N dangling bond (backed by two Si and one Al) near the interface of Si3N4 on the polar faces of Al0.25Ga0.75N, 1.2 Å into the amorphous Si3N4 from interface 1, the metal face, (0001), of Al0.25Ga0.75N against Si3N4, total charge 0, reaction: N-H + H′2 → N-H′ + HH′ by HISS (remark: one path at one site in one model; an end point may not be fully relaxed; not checked against measurements) -> initial-state energy relative to the isolated neutral passivated site and gas-phase H2 1.28 eV
a Si dangling bond (backed by two Si and one O) near the interface of SiO2 on Si(001), 1.2 Å into the Si from interface 1, total charge 0, reaction: Si-H + H′2 → Si-H′ + HH′ by HISS (remark: one path at one site in one model; the same calculation in HSE06 missed its lab check) -> initial-state energy relative to the isolated neutral passivated site and gas-phase H2 0.00 eV, transition-state energy relative to the isolated neutral passivated site and gas-phase H2 2.23 eV, energy of the reaction end point, taking the isolated charge-neutral passivated site plus H2(g) as zero 0.54 eV